First-principles data

compound, symmetry, method, formation energy [eV/atom]
Ba3Sr2ZnO6, "C2, no. 5", r²SCAN, -2.6